iron monoboride [Pnma, #62], (001) surface plane, film thickness 7.9 Å; GGA-PBE; workfunction: 4.8 eV [observed: FeB (Pnma): work function 3.6 eV]
C2Na2Pt [P-3m1, #164], neutral Na self-interstitial, 30-atom supercell, elemental reference states; GGA-PBEsol (remark: doubtful: it includes the strain energy of another functional's geometry); ΔE_f: -0.5 eV